Calculated properties

We ran HSE06 on N on O's site next to Ti on Mg's site in MgO (Fm-3m) (charge 0, spin 1/2, about C4v symmetry, nucleus: Mg with 5 O at 2.09 to 2.14 Å and 1 N at 2.12 Å, 2.91 Å from the atom with the most spin, mean of 4 alike) and found that its e²qQ/h for ²⁵Mg is -5.62 MHz, its electric field gradient asymmetry parameter is 0.01 and its integrated spin magnetization in the atom's Voronoi volume is 0.000 electrons.